Computed values

crystal  symmetry  method  result
K2Be(SeO4)2·2H2O  P21/c  r²SCAN  m_e* (13° from [001]) 0.68 m_e; m_e*[010] 0.69 m_e; effective mass of electrons at an angle of 13° to the normal of the (100) plane 0.72 m_e
NiCsO2  C2/m  r2SCAN+U  m_e* at 12° from the ab-plane normal 4.4 m_e; m_e*[010] 18 m_e; electron effective mass m_e* at 12° from a 23 m_e
SrNaKCl4  Imma  r2SCAN+rVV10  m_e*[010] 0.45 m_e; electron m* (∥ a) 0.48 m_e; conduction-band effective mass along c 0.58 m_e
Sr3Cs2I8  C2/m  r2SCAN+rVV10  m_e*[010] 0.34 m_e; m_e* (⊥ ab) 0.48 m_e; electron m* (∥ a) 0.52 m_e
Cu2BaP2Se6  P-1  r2SCAN+rVV10  electron effective mass at 19° from [111] 0.24 m_e; electron effective mass at 18° from [11−1] 0.97 m_e; electron effective mass at 12° from [1−10] 4.2 m_e
Pd2Te3  Cmcm  r2SCAN+rVV10  m_e*[010] 0.31 m_e; conduction-band effective mass along c 0.55 m_e; electron m* (∥ a) 0.65 m_e
AgCeBr6  P-1  r2SCAN+rVV10  electron effective mass at 4° from [01−1] 0.44 m_e; electron effective mass at 4° from [111] 9.6 m_e; electron effective mass at 16° from [1−10] 36 m_e
K2CaP4O12  I-4  r²SCAN  electron mass m* in the basal (ab) plane 0.53 m_e; conduction-band effective mass along c 0.57 m_e